Relaxed structures from a DFT study of a Ga vacancy near the interface of SiO2 on the polar faces of GaN

They can include metastable forms and reference structures, such as a clean host or a free molecule. Learned potentials proposed many of the starting structures, and made any amorphous part.

A periodic cell (Ga78H6N75O73Si33, charge +2, net moment 1 μB), relaxed in HSE06:
265
Lattice="11.4786 0 0 -0.4415 11.4701 0 0.483 -0.349 25.1699" pbc="T T T"
N 2.293 8.864 0.426
N 8.452 7.224 0.492
N 4.595 11.128 0.572
N 9.379 4.199 0.679
N 6.247 4.901 0.725
N 3.227 5.75 0.685
N 0.115 6.489 0.697
N 5.409 8.037 0.657
N 1.011 3.484 0.829
N 10.703 9.577 0.81
N 7.718 10.37 0.821
N 1.877 0.465 0.853
N 10.313 1.205 0.887
N 7.196 1.943 0.875
N 4.111 2.742 0.949
Ga 8.013 5.45 1.231
Ga 1.88 7.073 1.225
Ga 10.251 7.748 1.217
Ga 4.072 9.368 1.179
Ga 6.754 0.13 1.343
Ga 3.719 0.899 1.3
Ga 11.12 4.75 1.331
Ga 4.999 6.227 1.332
Ga 7.194 8.568 1.291
Ga 1.019 10.098 1.302
Ga 8.975 2.448 1.402
Ga 2.764 4.015 1.4
Ga 0.56 1.723 1.473
Ga 5.882 3.205 1.495
Ga 9.45 10.907 1.459
N 8.066 5.514 3.23
N 1.903 7.062 3.211
N 10.254 7.793 3.215
N 4.096 9.334 3.19
N 6.757 0.14 3.316
N 3.684 0.909 3.298
N 2.772 3.997 3.342
N 11.15 4.739 3.296
N 4.994 6.277 3.282
N 7.194 8.554 3.252
N 1.025 10.085 3.265
N 0.587 1.699 3.397
N 8.956 2.457 3.361
N 5.879 3.21 3.413
N 9.418 10.865 3.39
Ga 0.128 6.541 3.846
Ga 1.919 0.399 3.913
Ga 4.094 2.697 3.948
Ga 9.378 4.257 3.923
Ga 6.323 5.017 3.932
Ga 3.221 5.793 3.895
Ga 8.512 7.279 3.89
Ga 5.42 8.068 3.877
Ga 2.354 8.826 3.882
Ga 10.741 9.559 3.898
Ga 7.637 10.332 3.923
Ga 4.548 11.097 3.905
Ga 10.292 1.191 3.975
Ga 7.2 1.918 3.968
Ga 1.006 3.494 3.956
N 3.24 5.789 5.849
N 0.142 6.543 5.827
N 1.909 0.406 5.881
N 10.299 1.185 5.933
N 7.196 1.931 5.92
N 4.104 2.71 5.911
N 1.012 3.481 5.902
N 9.381 4.258 5.89
N 6.323 5.019 5.893
N 8.522 7.295 5.871
N 5.442 8.065 5.87
N 2.361 8.833 5.855
N 10.752 9.582 5.86
N 7.642 10.335 5.897
N 4.556 11.103 5.883
Ga 6.762 0.145 6.503
Ga 3.671 0.913 6.483
Ga 0.602 1.688 6.507
Ga 8.961 2.463 6.501
Ga 5.882 3.234 6.5
Ga 2.78 4.017 6.475
Ga 11.16 4.764 6.463
Ga 8.07 5.529 6.537
Ga 4.995 6.28 6.505
Ga 1.911 7.046 6.46
Ga 10.296 7.808 6.467
Ga 7.206 8.558 6.517
Ga 4.118 9.326 6.505
Ga 1.03 10.096 6.485
Ga 9.421 10.848 6.476
N 2.773 4.036 8.418
N 11.159 4.755 8.415
N 1.934 7.043 8.411
N 10.313 7.833 8.429
N 9.427 10.851 8.442
N 6.772 0.151 8.479
N 3.677 0.918 8.456
N 0.621 1.685 8.501
N 8.958 2.454 8.454
N 5.886 3.246 8.472
N 8.063 5.532 8.529
N 5.011 6.27 8.482
N 7.223 8.562 8.536
N 4.13 9.326 8.499
N 1.038 10.11 8.467
Ga 10.289 1.174 9.01
Ga 4.083 2.749 8.982
Ga 1.026 3.522 9.035
Ga 0.174 6.532 8.998
Ga 4.564 11.134 9.045
Ga 1.945 0.391 9.101
Ga 7.193 1.953 9.076
Ga 9.41 4.237 9.061
Ga 3.241 5.788 9.127
Ga 5.462 8.029 9.098
Ga 2.328 8.802 9.066
Ga 10.76 9.618 9.086
Ga 7.676 10.363 9.068
Ga 6.298 5.008 9.175
Ga 8.564 7.297 9.154
N 4.026 2.769 10.877
N 0.127 6.569 10.916
N 10.334 1.161 10.957
N 7.172 1.947 11.046
N 0.991 3.52 11.017
N 9.42 4.179 10.995
N 2.312 8.817 11.021
O 7.749 10.578 10.96
N 3.225 5.796 11.065
N 5.22 7.944 11.083
N 10.726 9.568 11.1
N 4.558 11.148 11.07
N 1.954 0.398 11.226
Ga 10.093 7.723 11.176
Ga 0.598 1.718 11.335
N 6.261 4.971 11.253
Ga 4.045 9.377 11.405
Ga 3.749 1.053 11.619
Ga 8.992 2.393 11.608
Ga 5.752 3.105 11.633
Ga 11.158 4.823 11.614
Ga 6.79 0.166 11.652
Ga 2.752 4.02 11.72
Ga 9.478 10.891 11.723
Ga 8.062 5.223 11.793
Ga 1.839 7.024 11.77
Ga 1.023 10.014 11.842
Ga 4.895 6.22 11.994
O 4.937 2.061 13.138
H 2.764 3.872 13.248
H 1.77 6.952 13.288
N 8.261 8.473 13.298
O 8.994 2.204 13.393
O 11.181 5.283 13.356
O 6.306 11.171 13.38
O 8.536 5.526 13.452
O 9.616 11.229 13.492
O 1.375 9.671 13.589
N 7.258 8.41 13.716
O 4.8 6.345 13.804
Si 9.565 1.038 14.344
Si 9.914 5.394 14.314
Si 4.982 2.459 14.714
Si 6.92 -0.016 14.911
O 6.178 3.534 14.865
O 3.15 8.053 14.926
Si 2.216 9.382 14.913
O 3.275 10.651 15.012
Si 3.932 6.637 15.145
O 8.319 0.575 15.32
O 10.728 1.615 15.307
O 9.947 4.125 15.3
O 2.86 5.41 15.335
O 9.863 6.699 15.298
O 3.567 2.835 15.35
O 5.536 1.02 15.462
O 0.988 3.472 15.759
O 5.816 10.288 15.823
Si 10.917 3.065 16.023
Si 2.513 3.963 15.967
O 7.529 5.689 15.965
Si 4.381 11.001 16.099
Si 6.872 4.215 16.194
O 1.373 9.412 16.261
Si 8.698 6.763 16.421
O 4.814 6.752 16.539
O 8.252 8.319 16.614
O 7.875 3.127 16.811
O 10.409 9.841 16.899
O 5.637 4.396 17.218
O 2.724 4.007 17.538
Si 0.405 9.547 17.526
Si 8.954 9.482 17.514
O 10.374 3.007 17.565
O 3.889 10.997 17.583
O 7.968 10.746 17.714
Si 5.312 5.865 17.84
O 9.212 6.285 17.871
Si 8.832 3.001 18.127
O 0.462 8.155 18.358
O 0.879 10.781 18.482
O 6.68 6.293 18.64
O 8.515 1.623 18.886
Si 2.768 4.822 18.921
O 4.117 5.731 18.913
Si 7.928 0.131 19.022
O 9.309 9.029 19.024
Si 4.763 -0.146 19.141
O 6.332 0.143 19.09
O 8.419 4.212 19.131
O 1.486 5.786 19.082
Si 8.203 5.823 19.062
O 3.999 1.231 19.447
Si 0.981 7.235 19.588
Si 1.111 -0.185 20.023
O 2.8 3.659 20.019
O 3.922 10.034 20.029
O 2.26 7.966 20.25
O 1.582 1.343 20.295
Si 9.385 9.978 20.346
Si 3.021 2.115 20.397
O 8.636 6.509 20.447
O 8.043 10.875 20.359
O 10.592 11.051 20.368
O 11.256 6.991 20.659
Si 2.778 9.325 20.95
O 1.545 10.366 21.016
Si 9.796 7.26 21.294
O 9.546 8.853 21.469
O 3.797 2.224 21.802
O 5.357 0.102 22.282
O 3.201 8.945 22.468
Si 4.79 1.494 22.828
O 9.656 6.709 22.831
O 4.946 4.535 23.449
O 5.723 8.974 23.365
O 11.073 4.572 23.522
O 2.34 5.049 23.536
O 1.11 7.638 23.511
O 9.778 2.228 23.604
O 5.99 2.267 23.595
O 8.363 4.409 23.619
O 6.971 6.578 23.635
O 1.135 1.191 23.731
Ga 5.601 10.717 23.716
O 7.785 -0.241 23.787
O 4.264 6.945 23.789
O 8.323 8.644 23.801
Si 2.265 8.696 23.788
O 9.908 10.661 23.811
Ga 6.602 4.028 23.939
Ga 0.767 5.883 23.901
Si 8.523 7.059 23.924
O 1.6 10.187 23.883
O 3.724 0.948 23.99
Si 9.792 3.768 24.021
Ga 10.862 0.899 24.076
Si 3.787 5.406 24.053
Si 5.733 7.579 24.053
Si 8.444 10.176 24.22
Si 2.3 0.257 24.267
H 7.651 1.564 25.02
H 1.501 3.077 24.977
H 11.138 9.354 24.965
H 4.702 2.421 25.106

A periodic cell (Ga78H6N75O73Si33, charge +1), relaxed in HSE06:
265
Lattice="11.4786 0 0 -0.4415 11.4701 0 0.483 -0.349 25.1699" pbc="T T T"
N 2.291 8.862 0.423
N 8.45 7.223 0.489
N 4.592 11.127 0.57
N 9.377 4.198 0.674
N 6.245 4.899 0.721
N 3.225 5.748 0.681
N 0.113 6.488 0.694
N 5.407 8.035 0.655
N 1.875 0.464 0.849
N 1.009 3.482 0.827
N 10.701 9.576 0.807
N 7.715 10.369 0.815
N 10.31 1.204 0.884
N 7.193 1.941 0.872
N 4.108 2.739 0.946
Ga 8.011 5.448 1.235
Ga 1.878 7.07 1.23
Ga 10.25 7.747 1.222
Ga 4.07 9.366 1.185
Ga 6.752 0.129 1.349
Ga 3.716 0.897 1.309
Ga 11.118 4.749 1.335
Ga 4.997 6.224 1.335
Ga 7.192 8.566 1.295
Ga 1.017 10.096 1.306
Ga 8.972 2.447 1.405
Ga 2.762 4.013 1.405
Ga 0.558 1.72 1.477
Ga 5.88 3.202 1.498
Ga 9.447 10.904 1.462
N 8.063 5.511 3.227
N 1.901 7.059 3.208
N 10.252 7.79 3.212
N 7.191 8.551 3.247
N 4.093 9.33 3.186
N 6.754 0.136 3.314
N 3.682 0.905 3.296
N 2.77 3.994 3.34
N 11.147 4.736 3.294
N 4.991 6.273 3.277
N 1.023 10.081 3.262
N 0.584 1.695 3.396
N 8.953 2.454 3.359
N 5.876 3.207 3.41
N 9.415 10.862 3.387
Ga 1.916 0.394 3.921
Ga 9.375 4.254 3.929
Ga 6.319 5.015 3.941
Ga 3.22 5.791 3.904
Ga 0.126 6.539 3.855
Ga 8.509 7.277 3.897
Ga 5.418 8.064 3.886
Ga 2.353 8.822 3.89
Ga 10.739 9.556 3.904
Ga 7.634 10.328 3.932
Ga 4.545 11.092 3.914
Ga 10.288 1.188 3.982
Ga 7.196 1.915 3.974
Ga 4.091 2.693 3.955
Ga 1.003 3.491 3.962
N 3.239 5.786 5.849
N 0.141 6.539 5.826
N 1.906 0.4 5.88
N 10.295 1.181 5.931
N 7.192 1.926 5.918
N 4.1 2.705 5.909
N 1.009 3.478 5.9
N 9.378 4.254 5.888
N 6.319 5.016 5.892
N 8.518 7.291 5.865
N 5.44 8.059 5.86
N 2.36 8.828 5.851
N 10.75 9.578 5.858
N 7.638 10.33 5.894
N 4.553 11.096 5.879
Ga 6.758 0.138 6.512
Ga 3.67 0.905 6.492
Ga 0.599 1.684 6.514
Ga 8.956 2.459 6.508
Ga 5.879 3.231 6.509
Ga 2.778 4.014 6.484
Ga 11.157 4.761 6.471
Ga 8.065 5.528 6.545
Ga 4.993 6.283 6.53
Ga 1.911 7.043 6.474
Ga 10.29 7.804 6.475
Ga 7.197 8.55 6.536
Ga 4.121 9.315 6.525
Ga 1.031 10.088 6.495
Ga 9.416 10.842 6.484
N 2.768 4.03 8.417
N 11.154 4.752 8.415
N 1.93 7.039 8.415
N 10.31 7.829 8.427
N 9.423 10.846 8.441
N 6.767 0.144 8.478
N 3.672 0.911 8.455
N 0.614 1.679 8.497
N 8.952 2.451 8.455
N 5.881 3.238 8.47
N 8.059 5.529 8.525
N 5.007 6.266 8.486
N 7.218 8.554 8.521
N 4.132 9.314 8.489
N 1.037 10.101 8.467
Ga 10.281 1.168 9.015
Ga 4.077 2.743 8.986
Ga 1.023 3.519 9.04
Ga 0.171 6.531 9.006
Ga 1.938 0.383 9.102
Ga 7.185 1.944 9.083
Ga 9.402 4.237 9.066
Ga 3.241 5.784 9.148
Ga 2.342 8.798 9.087
Ga 10.759 9.612 9.091
Ga 7.667 10.343 9.072
Ga 4.557 11.112 9.056
Ga 6.29 5.006 9.184
Ga 8.55 7.3 9.163
Ga 5.465 8.014 9.215
N 4.015 2.754 10.88
N 0.114 6.568 10.921
N 10.325 1.164 10.959
N 7.161 1.939 11.048
N 0.977 3.512 11.012
N 9.406 4.182 10.997
N 2.32 8.817 11.031
O 7.761 10.598 10.951
N 3.2 5.762 11.075
N 5.38 7.993 11.121
N 10.723 9.567 11.1
N 4.544 11.122 11.061
N 1.94 0.391 11.213
N 6.249 4.967 11.236
Ga 10.08 7.724 11.173
Ga 0.591 1.715 11.334
Ga 4.123 9.279 11.395
Ga 6.767 0.142 11.633
Ga 3.745 1.022 11.579
Ga 8.975 2.393 11.607
Ga 5.741 3.113 11.63
Ga 11.15 4.819 11.608
Ga 2.744 4.014 11.73
Ga 9.478 10.892 11.721
Ga 8.039 5.234 11.784
Ga 1.847 7.02 11.762
Ga 1.037 9.997 11.834
Ga 4.902 6.339 11.916
O 4.952 2.083 13.141
H 2.705 3.79 13.25
H 1.737 6.964 13.281
N 8.311 8.474 13.271
O 9.011 2.222 13.397
O 11.18 5.254 13.359
O 8.533 5.514 13.45
O 6.325 11.199 13.376
O 9.619 11.238 13.494
O 1.353 9.691 13.601
N 7.33 8.435 13.738
O 4.776 6.338 13.766
Si 9.569 1.047 14.342
Si 9.909 5.385 14.306
Si 4.99 2.473 14.709
Si 6.928 -0.002 14.904
O 6.187 3.544 14.877
O 3.152 8.062 14.922
Si 2.218 9.388 14.903
O 3.275 10.661 15.014
Si 3.937 6.641 15.107
O 8.326 0.588 15.327
O 10.729 1.62 15.316
O 9.944 4.135 15.321
O 2.854 5.423 15.335
O 9.865 6.699 15.288
O 3.578 2.846 15.362
O 5.54 1.031 15.463
O 0.991 3.476 15.766
O 5.825 10.301 15.818
Si 10.92 3.071 16.026
Si 2.517 3.973 15.958
O 7.533 5.696 15.975
Si 4.388 11.011 16.088
Si 6.878 4.221 16.199
O 1.388 9.414 16.266
Si 8.707 6.769 16.413
O 4.822 6.75 16.512
O 8.265 8.327 16.616
O 7.879 3.133 16.82
O 10.42 9.853 16.903
O 5.648 4.401 17.232
O 2.724 4.018 17.534
Si 8.964 9.491 17.513
Si 0.417 9.553 17.523
O 10.381 3.012 17.574
O 3.904 10.999 17.578
O 7.98 10.756 17.719
Si 5.316 5.881 17.821
O 9.219 6.296 17.869
Si 8.838 3.011 18.131
O 0.465 8.162 18.361
O 0.892 10.785 18.483
O 6.682 6.311 18.633
O 8.52 1.635 18.897
Si 2.779 4.834 18.912
O 4.12 5.754 18.898
Si 7.938 0.141 19.025
O 9.317 9.038 19.025
Si 4.772 -0.144 19.134
O 6.342 0.145 19.099
O 8.423 4.226 19.133
O 1.493 5.792 19.091
Si 8.204 5.838 19.054
O 4.009 1.234 19.441
Si 0.983 7.242 19.59
Si 1.123 -0.174 20.02
O 2.825 3.671 20.012
O 3.928 10.038 20.026
O 1.591 1.357 20.283
O 2.257 7.979 20.255
Si 9.396 9.987 20.346
Si 3.033 2.124 20.387
O 8.633 6.524 20.441
O 8.056 10.885 20.363
O 10.605 11.059 20.367
O 11.256 6.994 20.658
Si 2.784 9.335 20.953
O 1.559 10.386 21.019
Si 9.796 7.266 21.292
O 9.558 8.861 21.468
O 3.804 2.225 21.794
O 5.354 0.097 22.286
O 3.204 8.95 22.47
Si 4.789 1.491 22.826
O 9.652 6.711 22.826
O 4.945 4.534 23.446
O 5.723 8.972 23.363
O 11.069 4.577 23.517
O 2.34 5.048 23.531
O 1.114 7.636 23.504
O 9.783 2.23 23.594
O 5.99 2.266 23.589
O 8.36 4.404 23.61
O 6.97 6.579 23.633
O 1.133 1.188 23.725
Ga 5.597 10.714 23.725
O 7.782 -0.243 23.779
O 4.263 6.942 23.785
O 8.324 8.645 23.794
Si 2.266 8.696 23.79
O 9.905 10.664 23.804
Ga 6.6 4.026 23.942
Ga 0.768 5.882 23.904
Si 8.521 7.061 23.924
O 1.598 10.187 23.879
O 3.719 0.951 23.984
Si 9.79 3.768 24.02
Ga 10.86 0.9 24.08
Si 3.785 5.405 24.053
Si 5.732 7.578 24.055
Si 8.441 10.177 24.218
Si 2.297 0.257 24.266
H 7.649 1.561 25.018
H 1.499 3.074 24.976
H 11.137 9.352 24.962
H 4.696 2.417 25.104

A periodic cell (Ga78H6N75O73Si33, net moment 1 μB), relaxed in HSE06:
265
Lattice="11.4786 0 0 -0.4415 11.4701 0 0.483 -0.349 25.1699" pbc="T T T"
N 2.291 8.885 0.432
N 8.453 7.247 0.494
N 4.595 11.152 0.581
N 9.379 4.221 0.683
N 6.247 4.922 0.728
N 3.224 5.771 0.696
N 0.114 6.51 0.709
N 5.409 8.058 0.667
N 1.01 3.506 0.84
N 10.705 9.601 0.816
N 7.719 10.393 0.821
N 1.879 0.49 0.857
N 10.313 1.227 0.893
N 7.197 1.965 0.878
N 4.11 2.764 0.954
Ga 10.253 7.773 1.24
Ga 4.071 9.391 1.201
Ga 3.72 0.922 1.329
Ga 8.013 5.472 1.251
Ga 1.878 7.094 1.251
Ga 7.196 8.59 1.31
Ga 1.02 10.122 1.324
Ga 6.757 0.153 1.365
Ga 8.976 2.472 1.422
Ga 2.764 4.036 1.425
Ga 11.119 4.773 1.356
Ga 4.998 6.246 1.351
Ga 0.56 1.745 1.494
Ga 5.883 3.226 1.509
Ga 9.451 10.928 1.477
N 8.069 5.537 3.235
N 1.904 7.087 3.222
N 10.257 7.818 3.223
N 4.098 9.357 3.194
N 6.761 0.163 3.322
N 3.687 0.932 3.308
N 11.151 4.765 3.308
N 4.994 6.298 3.286
N 7.198 8.577 3.255
N 1.028 10.11 3.275
N 0.589 1.724 3.407
N 8.96 2.481 3.368
N 5.882 3.232 3.416
N 2.773 4.021 3.355
N 9.422 10.889 3.396
Ga 1.921 0.424 3.942
Ga 3.224 5.819 3.926
Ga 0.128 6.568 3.882
Ga 8.515 7.302 3.919
Ga 5.424 8.09 3.901
Ga 2.359 8.85 3.91
Ga 10.744 9.582 3.928
Ga 4.553 11.119 3.93
Ga 10.295 1.215 4.003
Ga 7.203 1.942 3.992
Ga 4.098 2.721 3.975
Ga 1.006 3.519 3.988
Ga 9.381 4.281 3.953
Ga 6.325 5.04 3.958
Ga 7.642 10.355 3.951
N 0.144 6.574 5.844
N 1.913 0.434 5.893
N 10.306 1.21 5.944
N 7.202 1.956 5.926
N 4.108 2.735 5.92
N 1.011 3.511 5.921
N 9.388 4.282 5.902
N 6.324 5.043 5.896
N 3.243 5.817 5.865
N 8.526 7.318 5.875
N 5.448 8.087 5.863
N 2.37 8.857 5.862
N 10.761 9.607 5.874
N 7.652 10.362 5.902
N 4.564 11.126 5.887
Ga 6.771 0.169 6.532
Ga 3.68 0.935 6.51
Ga 0.605 1.716 6.545
Ga 8.966 2.488 6.535
Ga 5.89 3.261 6.534
Ga 2.785 4.045 6.506
Ga 11.16 4.8 6.509
Ga 5.004 6.311 6.549
Ga 1.914 7.075 6.503
Ga 10.291 7.837 6.516
Ga 4.134 9.343 6.542
Ga 1.043 10.12 6.518
Ga 9.43 10.873 6.512
Ga 8.069 5.553 6.574
Ga 7.205 8.581 6.553
N 2.777 4.061 8.432
N 11.159 4.805 8.448
N 1.931 7.076 8.438
N 6.784 0.175 8.487
N 3.688 0.942 8.462
N 0.624 1.717 8.523
N 8.965 2.475 8.47
N 5.894 3.261 8.482
N 8.059 5.55 8.523
N 5.019 6.294 8.493
N 10.302 7.872 8.459
N 7.228 8.591 8.511
N 4.152 9.345 8.495
N 1.063 10.138 8.476
N 9.447 10.878 8.46
Ga 4.09 2.773 9.005
Ga 1.958 0.423 9.125
Ga 10.29 1.199 9.06
Ga 7.201 1.972 9.113
Ga 1.026 3.566 9.069
Ga 9.398 4.271 9.105
Ga 0.154 6.599 9.06
Ga 2.367 8.834 9.104
Ga 10.784 9.633 9.122
Ga 7.687 10.368 9.079
Ga 4.574 11.143 9.071
Ga 6.3 5.034 9.225
Ga 3.254 5.819 9.159
Ga 8.556 7.324 9.191
Ga 5.493 8.039 9.233
N 4.023 2.778 10.889
O 7.799 10.63 10.947
N 10.337 1.199 11.001
N 0.981 3.563 11.036
N 9.396 4.195 11.012
N 0.174 6.619 10.961
N 2.358 8.861 11.049
N 7.171 1.949 11.076
N 3.229 5.781 11.079
N 8.435 7.076 11.084
N 5.372 8.006 11.126
N 10.851 9.704 11.082
N 4.569 11.151 11.062
N 1.989 0.469 11.238
N 6.209 4.942 11.247
Ga 0.601 1.763 11.355
Ga 4.161 9.313 11.408
Ga 6.801 0.146 11.643
Ga 3.795 1.065 11.629
Ga 5.752 3.133 11.628
Ga 11.114 4.866 11.608
Ga 8.978 2.45 11.661
Ga 2.759 4.04 11.734
Ga 10.518 7.926 11.735
Ga 9.507 10.906 11.739
Ga 8.012 5.363 11.792
Ga 1.929 7.039 11.765
Ga 1.129 10.109 11.829
Ga 4.948 6.342 11.919
N 8.758 7.698 12.264
O 4.905 2 13.145
H 2.735 3.808 13.257
H 1.753 6.976 13.283
O 8.99 2.116 13.431
O 11.057 5.315 13.352
O 6.311 11.106 13.367
O 8.381 5.034 13.523
O 9.658 11.165 13.525
O 1.328 9.656 13.597
O 4.747 6.359 13.776
Si 9.767 5.286 14.29
Si 9.572 0.96 14.367
Si 4.957 2.382 14.714
Si 6.932 -0.114 14.892
O 6.125 3.474 14.891
Si 2.176 9.349 14.91
O 3.076 8.005 14.989
O 3.254 10.602 15.013
Si 3.902 6.598 15.117
O 9.681 6.661 15.193
O 8.325 0.469 15.338
O 2.852 5.343 15.327
O 10.706 1.558 15.359
O 3.553 2.748 15.387
O 9.99 4.121 15.387
O 5.538 0.946 15.46
O 0.995 3.381 15.787
O 5.8 10.205 15.807
Si 2.511 3.901 15.963
O 7.406 5.682 15.992
Si 10.916 3.011 16.054
Si 4.379 10.944 16.078
Si 6.821 4.178 16.192
O 1.321 9.421 16.258
Si 8.588 6.766 16.36
O 4.769 6.699 16.538
O 8.178 8.331 16.596
O 7.865 3.12 16.805
O 10.356 9.835 16.915
O 5.608 4.339 17.256
O 2.71 3.979 17.542
Si 0.361 9.546 17.52
Si 8.892 9.471 17.505
O 10.367 2.946 17.604
O 3.893 10.95 17.57
O 7.915 10.741 17.735
Si 5.279 5.826 17.834
O 9.146 6.304 17.814
Si 8.815 2.99 18.122
O 0.429 8.16 18.367
O 0.846 10.779 18.478
O 6.636 6.272 18.652
O 8.461 1.627 18.904
Si 2.739 4.803 18.913
O 4.091 5.705 18.924
Si 7.885 0.133 19.036
Si 8.177 5.825 19.026
O 9.245 9.014 19.019
Si 4.724 -0.16 19.123
O 6.29 0.145 19.126
O 8.418 4.218 19.116
O 1.458 5.776 19.067
O 3.941 1.214 19.406
Si 0.957 7.225 19.58
Si 1.075 -0.203 20.021
O 2.744 3.644 20.02
O 3.876 10.036 20.032
O 2.241 7.944 20.247
O 1.556 1.317 20.32
Si 9.344 9.969 20.334
O 10.552 11.043 20.349
Si 2.993 2.1 20.383
O 8.623 6.506 20.416
O 8.008 10.873 20.371
O 11.238 6.98 20.658
Si 2.742 9.308 20.95
O 1.491 10.328 21.012
Si 9.771 7.252 21.279
O 9.528 8.846 21.456
O 3.81 2.215 21.765
O 5.343 0.099 22.303
O 3.181 8.935 22.464
Si 4.789 1.504 22.822
O 9.627 6.713 22.818
O 5.715 8.993 23.376
O 4.934 4.543 23.465
O 11.064 4.605 23.525
O 2.336 5.079 23.542
O 1.092 7.667 23.528
O 5.995 2.284 23.569
O 9.791 2.253 23.601
O 8.356 4.414 23.618
O 6.967 6.601 23.644
O 1.133 1.21 23.733
Ga 5.598 10.735 23.745
O 7.784 -0.225 23.782
O 4.266 6.958 23.797
Si 2.258 8.716 23.801
O 8.328 8.667 23.797
O 9.906 10.686 23.806
Ga 0.763 5.908 23.924
Si 8.518 7.083 23.931
O 1.618 10.218 23.878
O 3.714 0.997 23.987
Si 9.79 3.79 24.032
Ga 6.596 4.042 23.953
Ga 10.862 0.921 24.094
Si 3.782 5.425 24.071
Si 5.73 7.599 24.07
Si 8.445 10.198 24.226
Si 2.302 0.287 24.277
H 7.657 1.583 25.024
H 1.501 3.101 24.989
H 11.141 9.375 24.972
H 4.685 2.439 25.112
